Task: estimate the hybrid DFT (HSE06) result for an AgMg2AlS4(101) slab [I-42m] (top layer a half layer of Ag, then S, from the bulk band edges).
Answer: electron affinity χ 3.13 eV

Q: What does hybrid DFT (HSE06) give for the (10-10) surface of BaGe4O9 [P321] (ending in 2 O over BaGe2O, from the bulk band edges)?
A: The electron affinity χ is 3.94 eV.

Q: What does hybrid DFT (HSE06) give for the (100) surface of RbAlF4 [P4/mbm] (ending in F over RbAlF2, from the bulk band edges)?
A: The electron affinity χ is -0.08 eV.

Q: What does hybrid DFT (HSE06) give for a Tl3VSe4(100) slab [I-43m] (top layer 2 Se, then Tl3V, from the bulk band edges)?
A: The electron affinity χ is 4.12 eV.

Task: estimate the DFT (r2SCAN) result for an alpha-SrSiO3(11-1) slab (top layer a half layer of O, then SiO, a half layer of O and Sr, from the bulk band edges).
Answer: electron affinity χ 1.80 eV

Q: What does r²SCAN+rVV10 give for the (100) surface of In8As7P [F-43m] (ending in half a plane of In over 4 As, from the bulk band edges)?
A: The electron affinity χ is 4.53 eV.

Task: estimate the hybrid DFT (HSE06) result for a ScAs3S6(100) slab [P21/m] (top layer As, then 2 S, from the bulk band edges).
Answer: electron affinity χ 4.15 eV

Task: estimate the hybrid DFT (HSE06) result for a PbVO3Cl(100) slab [Pnma] (top layer Pb, then O, from the bulk band edges).
Answer: electron affinity χ 3.71 eV

Q: What does r²SCAN+rVV10 give for the (010) surface of BaGa2Se4 [Cccm] (ending in half a plane of Ba over Se, from the bulk band edges)?
A: The electron affinity χ is 1.99 eV.

Q: What does hybrid DFT (HSE06) give for the (001) surface of Ag3AsS4 [I-42m] (ending in half a plane of Ag over 2 S, from the bulk band edges)?
A: The electron affinity χ is 4.33 eV.

Q: What does DFT (r2SCAN) give for a δ-Gd2Si2O7(100) slab [Pnma] (top layer Si, then 2 O, from the bulk band edges)?
A: The electron affinity χ is 1.89 eV.

Q: What does hybrid DFT (HSE06) give for the (10-1) surface of Sr2VO(PO4)2 [Cc] (ending in 2 O over 2 O and Sr2VOP2, from the bulk band edges)?
A: The electron affinity χ is 3.88 eV.

Task: estimate the DFT (r2SCAN) result for a (010) slab of thortveitite (Sc2Si2O7) (top layer Sc, then 2 O, from the bulk band edges).
Answer: electron affinity χ 1.62 eV

Q: What does hybrid DFT (HSE06) give for a PtIn6Ga2O8(111) slab [Fm-3m] (top layer 3 O, then In3Ga, from the bulk band edges)?
A: The electron affinity χ is 4.14 eV.

Q: What does hybrid DFT (HSE06) give for the (201) surface of Bi4SeS5 [C2/m] (ending in half a plane of Se over S, from the bulk band edges)?
A: The electron affinity χ is 4.98 eV.

Task: estimate the hybrid DFT (HSE06) result for the (110) surface of Sc3WO7 [C2221] (ending in half a plane of O over 2 O and 2 Sc, from the bulk band edges).
Answer: electron affinity χ 3.58 eV